Task: estimate the PET-OMAD-S (machine-learned potential) result for MgInBi (F-43m).
Answer: ΔHf -0.1 eV atom⁻¹

Task: estimate the HSE12s result for orthorhombic Ba₂MgAs₂(1 0 0) (Cmc2₁, orthorhombic) (slab thickness = 6.8 Å) (remark: doubtful: it includes the strain energy of another functional's geometry).
Answer: surface formation energy 0.8 J/m^2

Task: estimate the PBEsol result for tetragonal CrNi₄(0 0 1) (I4/m, tetragonal) (slab thickness = 3.4 Å).
Answer: E_vac − EF 4.9 eV

Q: What does HSE06 give for a Ge substitutional on C (site 3 of 3) in rhombohedral Ti₈C₅ (R3̄m, rhombohedral) (1 out of 10) (remark: doubtful: the average over energy may be far from the value at the Fermi level itself, and can even change the other way)?
A: The average DOS within approximately ±0.4 eV of the Fermi level is 0.352 states/eV per atom.

Task: estimate the HSE06 result for tetragonal Ca₅Au₄In(1 1 0) (P4/mmm, tetragonal) (slab thickness = 10.1 Å).
Answer: calculated band gap 0.0 eV

Q: What does WC give for Co5NiGa6 (Cmmm)?
A: The average DOS within approximately ±0.4 eV of the Fermi level is 0.594 states/eV per atom, the spin polarization ratio near the Fermi energy is 10.00 % and the largest on-site spin moment is 0.304 Bohr magnetons.

Q: What does HSE06 give for a Tl substitutional on In in tetragonal Mg₆InSn (P4/mmm, tetragonal) (1 out of 8)?
A: The energy of substitution is 0.2 eV.

Q: What does MS-PBEl give for the (110) surface of WIr2Ga (P4/mmm) (10.0 Å film)?
A: The E_vac − EF is 4.7 eV.

Task: estimate the PBEsol result for a Ti substitutional on Pd in A15 V₃Pd (1 out of 8).
Answer: average DOS within approximately ±0.4 eV of the Fermi level 1.228 states/eV per atom

Task: estimate the HSE06 result for monoclinic Au₆In₂Sn(1 0 0) (C2/m, monoclinic) (slab thickness = 4.3 Å).
Answer: average DOS within approximately ±0.2 eV of the Fermi level 0.295 states/eV per atom

Q: What does PET-OMAD-S (machine-learned potential) give for monoclinic Zr₂Ta₄Mo₂SiGe₃ (C2, monoclinic)?
A: The compression modulus is 177 GPa.

Task: estimate the LDA result for the (111) surface of Sc2CrH6 (Fm-3m) (7.5 Å film) (remark: doubtful: it includes the strain energy of another functional's geometry).
Answer: surface formation energy 1.2 J/m^2

Q: What does PBEsol give for Y substituting for La in orthorhombic LaInO3 (Pnma) (1 in 8)?
A: The energy of substitution is 0.0 eV.

Task: estimate the PBEsol result for tetragonal Ta₂MoMnRu₂ (I4mm, tetragonal).
Answer: volume per atom 15 Å^3/atom

Task: estimate the MACE-MPA-0 (machine-learned potential) result for monoclinic MgLa₂Y (C2/m, monoclinic).
Answer: elastic stiffness c44 31.32 GPa, Hill-averaged Poisson ratio 0.236, polycrystalline longitudinal sound velocity 3.479 km s⁻¹, polycrystalline transverse sound velocity 2.044 km s⁻¹ and Debye temperature derived from elastic moduli 211.4 K

Q: What does HSE06 give for an In substitutional on Al in MoSi2-type Au₂Al (I4/mmm, tetragonal) (1 out of 9)?
A: The energy of substitution is 0.8 eV.

Task: estimate the LDA result for a Sb substitutional on Ge (site 3 of 5) in trigonal SnGe₁₁ (P31m, trigonal) (1 out of 66).
Answer: calculated gap between the highest occupied and lowest unoccupied levels 0.000 eV

Q: What does HSE06 give for Al substituting for Sn in SnGe5Si2 (I-4) (1 in 5)?
A: The calculated maximum gap around the Fermi energy is 0.751 eV and the calculated gap between the highest occupied and lowest unoccupied levels is 0.000 eV.

Task: estimate the PBEsol+DMFT result for orthorhombic La₂CoO₄.
Answer: largest long-lived d-shell local moment in the paramagnetic state 2.795 Bohr magnetons and highest instantaneous on-site magnetic moment of the d electrons 2.838 Bohr magnetons

Task: estimate the PBEsol+DMFT result for tetragonal AgFeRh₄Al₂ (P4/mmm, tetragonal).
Answer: calculated band gap 0.0 eV

Task: estimate the PET-MAD-S 1.6 (machine-learned potential) result for rhombohedral RbPdF₆ (R3̄m, rhombohedral).
Answer: modulus of rigidity (Hill average) 9.94 GPa, Young's modulus (Voigt–Reuss–Hill average) 26.27 GPa, elastic stiffness c11 42.83 GPa, elastic stiffness c12 21.36 GPa, elastic stiffness c13 10.58 GPa and elastic stiffness c33 49.61 GPa

Q: What does PBEsol give for orthorhombic Be₂Hf (Cmmm, orthorhombic)?
A: The volume per atom is 13 Å^3/atom.

Q: What does r2SCAN+D3(BJ)+SOC give for a neutral missing Nb atom (site 3 of 3) in monoclinic Hf₃TaNb₃C₇ (Cm, monoclinic) (42-atom simulation cell, with respect to the elemental phases) (remark: doubtful: it includes the strain energy of another functional's geometry)?
A: The formation enthalpy is 7.5 eV.

Q: What does OFR2 give for monoclinic Cs₂Ga₂As₂O (C2/m, monoclinic)?
A: The ΔHf is -0.9 eV atom⁻¹.

Q: What does HSE06 give for S substituting for O (site 2 of 4) in Bi2Al4O9 (Pbam) (1 in 18)?
A: The calculated maximum gap around the Fermi energy is 3.566 eV and the calculated gap between the highest occupied and lowest unoccupied levels is 3.566 eV.

Task: estimate the r²SCAN result for a Ni substitutional on Ag (site 7 of 8) in trigonal AuAg₈In₃ (P3m1, trigonal) (1 out of 32).
Answer: a 3.044 angstrom, cell parameter along the c axis 27.97 angstrom, mean dopant–neighbour distance over the 12 closest atoms 2.923 angstrom and change in cell volume per atom -0.758 %

Q: What does HSE06 give for monoclinic CsRbAg₆Se₄ (Cm, monoclinic)?
A: The average bond length from Cs to its 20 closest atoms is 4.102 angstrom and the average bond length from Rb to its 20 closest atoms is 4.094 angstrom.

Task: estimate the LDA result for Zn substituting for Sc (site 1 of 3) in InSc3O6 (Cm) (11.1% Zn).
Answer: M_tot per cell 1 Bohr magnetons and largest on-site spin moment 0.217 Bohr magnetons

Q: What does HSE06 give for W substituting for In in In2Si2O7 (C2/m) (1 in 6)?
A: The energy of substitution is 1.9 eV.

Q: What does r²SCAN give for a P substitutional on As in tetragonal Hf₄IrAs (P4/mcc, tetragonal) (1 out of 4)?
A: The a is 6.458 angstrom, the cell parameter along the c axis is 5.554 angstrom, the mean dopant–neighbour distance over the 10 closest atoms is 2.789 angstrom and the change in cell volume per atom is -0.899 %.

Task: estimate the HSE06 result for a Hg substitutional on Ga (site 2 of 2) in tetragonal MgZrGa₆ (P4/mmm, tetragonal) (1 out of 24).
Answer: average DOS within approximately ±0.4 eV of the Fermi level 0.316 states/eV per atom

Task: estimate the HSE06 result for a neutral V vacancy (site 2 of 2) in Ta3NbV2C6 (P4mm) (48-atom cell).
Answer: average DOS within approximately ±0.4 eV of the Fermi level 0.292 states/eV per atom